First-principles data

| Compound | Symmetry | System | Method | Remark | Result |
|---|---|---|---|---|---|
| In3O14Si2TaZn3 | P321 | - | r2SCAN | - | calculated smallest direct gap 2.631 eV |
| F4KLa | P4/mmm | using the LaAgF4 cell parameters | r2SCAN | doubtful | hole effective mass (harmonic mean over directions) 2.568 m₀ |